Computed values

With r2SCAN, we obtain for scandium on the hafnium site neighboring tantalum on the hafnium site (Sc(Hf)–Ta(Hf)) in ferroelectric orthorhombic HfO2 (remark: some electrons of Sc_Hf–Ta_Hf(-6) may be the host's own; Sc_Hf–Ta_Hf(-6) may not be converged; some electrons of Sc_Hf–Ta_Hf(-8) may be the host's own; Sc_Hf–Ta_Hf(-8) may not be converged) a (8-/6-) thermodynamic transition level above the valence band edge of 5.12 eV.
Calculations on an interstitial hydrogen atom (H(i)) in Mg2SiO4 (#36) with DD-RSH-CAM yield a (1-/1+) thermodynamic transition level above the valence band edge of 5.60 eV and a (1-/1+) thermodynamic transition level below the conduction band edge of 3.10 eV.
With r2SCAN with HSE06 band edges, we obtain for interstitial H in Al5As3S3 (Pmm2) (remark: further charges may be stable) a (1-/1+) thermodynamic transition level above the valence band edge of 1.42 eV and a (1-/1+) thermodynamic transition level below the conduction band edge of 0.89 eV.
With HSE06, we obtain for lithium on the magnesium site (Li(Mg)) in Zn2HgMgS4 (#121) a (1-/1+) thermodynamic transition level above the valence band edge of 0.70 eV and a (1-/1+) thermodynamic transition level below the conduction band edge of 1.98 eV.